First-principles data

With PBE, we obtain for Cd₃STe₂ (space group I4̄m2) (+1% biaxial strain in the (100) plane) a cell parameter along the c axis of 19.15 Å, a calculated density of 5.295 g/cm^3, an average nearest-neighbor distance ⟨d_NN⟩ of 2.735 Å, a d_min(S–first shell) of 2.628 Å, a longest S–neighbour distance in the first coordination sphere of 2.642 Å and an out-of-plane strain normal to (100) of -0.848 %.